Simulation summary

Crystal & Space group & Functional & Plasmonic quality −ε1/ε2 at 633 nm & Reflectance at 633 nm [%] & Transmittance of daylight through a film 10 nm thick [%] & Contrast of the reflectance between polarisations at 633 nm [points] & Mean ε2 of the transitions between bands from 800 to 2500 nm & Mean absorption of a small sphere in water from 700 to 1350 nm [μm² per μm³] \\
\hline
Rh2Si & #62 & DFT (r2SCAN) & 0.15 & 58 & 23 & 8 & 44.5 & 4.1 \\
PdTe5Se3 & #156 & r2SCAN+rVV10 & 0.28 & 69 & 12 & 0 & 52.8 & 2.5 \\